Calculated properties

Compound; Symmetry; Case; Theory; Remark; Isotropic ¹⁷O hyperfine constant A_iso [MHz]; Electron–nuclear dipolar coupling constant T for ¹⁷O (A∥ = A_iso + 2T) [MHz]; Nuclear quadrupole coupling constant of ¹⁷O [MHz]; Spin density integrated over the atom's Voronoi cell [electrons]
monoclinic HfO2; P21/c; Ir on Hf's site, charge +2, spin 3/2, about C1 symmetry, nucleus: O with 1 Ir at 1.86 Å and 2 Hf at 2.17 to 2.23 Å, 1.86 Å from the atom with the most spin; DD-PBE0 on HSE06 geometries; the ground state is unsure; -8.18; 8.58; -5.34; 0.292